Calculated properties

1. Ba₃NiS₅ (I4/mcm, tetragonal): DFT-r2SCAN largest atom-resolved magnetic moment 1.18 μB, magnetisation μ0M 0.10 T, modulus of the electron spin polarization P(EF) 92 %, lowest energy among non-FM spin configurations, referenced to FM 32 meV per magnetic atom
2. B19 WIr: DFT-PBE mass density 20.62 g cm⁻³, ΔE vs. competing phases -68 meV atom⁻¹, E_coh per atom 8.17 eV per atom, total density of states (TDOS) at EF 0.62 per eV per atom